First-principles data

- C in Fd-3m, O_C center, charge -1, spin 1/2, about Cs symmetry, nucleus: C with 4 C at 1.47 to 1.55 Å, 1.47 Å from the atom with the most spin, mean of 2 alike: PBEsol on HSE06 geometries ¹³C Fermi contact term a -14.1 MHz, anisotropic ¹³C HFC A_aniso (A∥ = A_iso + 2A_aniso) 0.90 MHz, spin-up minus spin-down electron count in the atom's Voronoi cell 0.002 electrons
- S + Co system (two neutral atoms in free space), lowest-energy electronic state found: scalar-relativistic r²SCAN relative energy E_rel of the second-lowest vs. the lowest electronic configuration found at 1.8 Å 0.73 eV
- Rh in Fm-3m, free-standing 1.21 nm thick (110) film, 9 atomic planes, ordered array of 9.8 Cl adatoms per nm² on the upper surface, at 300 K, current flow in the [001] direction: RPBE on rescaled r²SCAN geometries (remark: not checked against measurements; functionals differ widely on its moments; the adsorbed atoms are so close that they probably repel and overlap) width-normalized ballistic conductance at ΔE_F = -0.2 eV 17.8 G₀/nm, width-normalized ballistic conductance at ΔE_F = -0.1 eV 18.3 G₀/nm, width-normalized ballistic conductance at ΔE_F = +0.1 eV 20.8 G₀/nm, width-normalized ballistic conductance at ΔE_F = +0.2 eV 22.0 G₀/nm
- one Mo atom on free-standing monolayer 1H-MoSe2 with a vacancy of one Mo and three of its Se neighbours (cut from the upper face), at its adsorption site for approach from above: r²SCAN+rVV10 (remark: this method missed its lab check) z (mid-plane of the sheet = 0) 0.22 Å